{"compound": "Sr2Ca2MgCdP4", "space_group": "Cm", "method": "DFT (r2SCAN)", "formation energy per atom [eV per atom]": -1.19}
{"compound": "InAlS3", "space_group": "Cmc2_1", "method": "rVV10", "lowest optical phonon frequency at Γ (imaginary shown as negative) [1/cm]": 41.86}
{"compound": "ScRu3Sn2", "space_group": "P-3m1", "system": "(10-10) surface, 7.8 Å film", "method": "MACE-MPA-0 (machine-learned potential)", "specific surface energy [J m⁻²]": 1.89}
{"compound": "Fe2Pt3", "space_group": "Fdd2", "system": "(100) facet, film 9.2 angstroms in thickness", "method": "DFT (PBEsol)", "net magnetic moment μ [μB/atom]": 1.43}
{"compound": "V4CuAgGa2", "space_group": "Pm", "method": "DFT (LDA)", "density of states within about 0.4 eV of the Fermi energy [states/eV per atom]": 0.743}
{"compound": "TaMoFe4", "system": "(10-10) slab, about 8 Å thick, with ruthenium in place of the outermost iron", "method": "v2-sregTM", "remark": "doubtful", "work function φ [eV]": 4.45}
{"compound": "Rh2Co", "system": "(0001) film, about 13 Å thick ({111} on the underlying cubic axes)", "method": "hybrid DFT (HSE06)", "remark": "doubtful", "work function φ [eV]": 5.04}
{"compound": "Ga5BAs6", "space_group": "Pm", "method": "GFN1-xTB (tight binding)", "cell volume per atom [Å³ per atom]": 22.0}